{"compound": "Zr₅Co", "space_group": "P4/mmm", "system": "applied [100]–[001] shear of +4.5%", "method": "r2SCAN+rVV10", "electronic density of states near the Fermi level (within about 0.2 eV) [states/eV per atom]": 1.048, "strain-induced change in total energy [meV atom⁻¹]": 6.308, "shear stress component [GPa]": 2.169}
{"compound": "LiScNiSi", "space_group": "F4̄3m", "system": "+2.4% (001) biaxial strain", "method": "rev-vdW-DF2", "strain-induced change in total energy [meV atom⁻¹]": 9.078, "⟨σ_∥⟩ (tension positive) [GPa]": 4.540}
{"compound": "PdTe₂Se₃", "space_group": "Pm", "method": "hybrid DFT (HSE06)", "electronic density of states near the Fermi level (within about 0.4 eV) [states/eV per atom]": 0.218, "highest Γ-point phonon frequency of the simulation cell [cm^-1]": 221.7}
{"compound": "Ba₂TiPdO₆", "space_group": "Fm3̄m", "method": "PET-OMat-S+D3(BJ) (machine-learned potential)", "V/N [A^3/atom]": 13.0}
{"compound": "ZrTiW₄Mo₆", "space_group": "C2/m", "method": "DFT (r2SCAN)", "electronic density of states near the Fermi level (within about 0.4 eV) [states/eV per atom]": 0.607}
{"compound": "TiP₂O₆F₂", "space_group": "P3̄", "method": "r2SCAN+D3(BJ)", "V/N [A^3/atom]": 12.8}
{"compound": "Y2PdAg", "space_group": "P4/mmm", "method": "BEEF-vdW", "E_form [eV/atom]": -0.59}
{"compound": "BeZn₄S₃Te₂", "space_group": "R3m", "method": "PET-OMat-S (machine-learned potential)", "elastic stiffness c44 [GPa]": 24.66, "VRH Poisson's ratio": 0.300, "longitudinal wave speed c_L in a polycrystal [km s⁻¹]": 4.471, "polycrystalline shear wave velocity [km s⁻¹]": 2.391, "θ_D from elastic constants [K]": 281.2}
{"compound": "MgSc₂GeN₄", "space_group": "I4̄2m", "method": "TASK", "orientationally averaged effective hole mass (harmonic average) [m_e]": 3.972}
{"compound": "GaAl5N5P", "space_group": "P3m1", "system": "+1% biaxial strain in the (0001) plane", "method": "DFT (PBEsol)", "V/N [A^3/atom]": 12.0}
{"compound": "CaTe", "space_group": "F4̄3m", "system": "at a pressure of 1.5 GPa", "method": "DFT (r2SCAN)", "H − H(NiAs-type) [meV atom⁻¹]": 344.4}
{"compound": "MgSc₂GeO₆", "space_group": "P3̄m1", "system": "-1.6% (0001) biaxial strain", "method": "SevenNet-l3i5 (machine-learned potential)", "lowest optical phonon frequency at Γ (imaginary shown as negative) [cm^-1]": 39.97}